Q: What does r2SCAN+rVV10 give for KCdSbTe3 (space group P21/m)?
A: The mean Bader basin volume (K) is 22.9 Å³, the mean Bader basin volume (Cd) is 22.3 Å³, the mean Bader basin volume (Sb) is 25.5 Å³ and the mean Bader basin volume (Te) is 45.5 Å³.

Task: estimate the r²SCAN result for CrRuRhSi (chromium ruthenium rhodium silicide) (space group F$\bar{4}$3m).
Answer: mean Bader basin volume (Cr) 9.1 Å³, mean Bader basin volume (Ru) 15.8 Å³, mean Bader basin volume (Rh) 15.7 Å³ and mean Bader basin volume (Si) 11.2 Å³

Task: estimate the r²SCAN result for intermetallic Y$_{4}$Ag$_{3}$Zn (space group Pmm2).
Answer: mean Bader basin volume (Y) 18.3 Å³, mean Bader basin volume (Ag) 31.1 Å³ and mean Bader basin volume (Zn) 28.5 Å³

Q: What does r²SCAN give for intermetallic Ca$_{2}$Au$_{7}$Sn$_{2}$ (space group C2/m)?
A: The mean Bader basin volume (Ca) is 13.6 Å³, the mean Bader basin volume (Au) is 23.2 Å³ and the mean Bader basin volume (Sn) is 23.3 Å³.